According to LAK on r2SCAN geometries, a Ga atom (bonded to 4 O; 3.60 Å from the defect) at an O vacancy holding one H (charge -1; as H on metal; the missing O was bonded to 1 In, 1 Ga and 1 Zn; nearest metals Zn at 1.6 Å, Ga at 2.0 Å, In at 2.5 Å, Ga at 3.2 Å and Zn at 3.7 Å) in low-density non-crystalline InGaZnO4 (mass density 4.75 g/cm³) (remark: such values missed their lab check; a learned potential made the glass; metals trap two of the electrons, and in HSE06 such forms are almost never as stable as charge +1) has a ⁷¹Ga quadrupolar coupling constant C_Q of -12.7 MHz.